| compound | space group | system | functional | remark | result |
|---|---|---|---|---|---|
| La_i in amorphous Ta36Si14N50 | - | largest interstitial voids as initial sites, relaxed, arithmetic mean over sites | DFT (r2SCAN) | a learned potential made the glass | Bader charge of La (at the easiest hop's saddle) 1.68 e; Bader volume of La (at the easiest hop's saddle) 18.7 Å³; magnetic moment of La (at the easiest hop's saddle) 0.0 μB; distance from La to its nearest atom (at the easiest hop's saddle) 2.30 Å |
| an extra La atom in amorphous TiO2 | - | charge +3, mean over cells | DFT (r2SCAN) | a learned potential made the glass | Bader charge of La (at the start of migration) 2.26 e; net spin moment (at the start of migration) 0 μB; distance from La to its nearest atom (at the start of migration) 2.36 Å; strain energy of the glass (at the start of migration) 2.59 eV |
| hexagonal lanthanum oxide | P-3m1, #164 | antimony incorporated on the lanthanum sublattice, charge state -2, at the O site coordinated by 4 La at 2.37–2.45 Å | DFT (r2SCAN) | - | Bader charge of La (one atom 4.2 Å from the defect's centre) 2.06 e; Bader charge of La (one atom 4.4 Å from the defect's centre) 2.08 e; Bader charge of O (one atom 4.7 Å from the defect's centre) -1.41 e; Bader charge of La (one atom 5.3 Å from the defect's centre) 2.07 e; Bader charge of La (one atom 5.5 Å from the defect's centre) 2.07 e |
| single interstitial La atom in a-SiOCN:H with 11% H | - | charge +1 e, most stable site in each amorphous cell, cell-averaged | DFT (r2SCAN) | the glass is a bond-switching model | Bader charge of La 2.23 e; net spin moment 0 μB |
| La_i in amorphous Si3N4 | - | charge +3 e, most stable site in each amorphous cell, cell-averaged | DFT (r2SCAN) | a learned potential made the glass; the guest binds to a flaw of the glass in some cells | Bader charge of La 2.08 e; net spin moment 0 μB |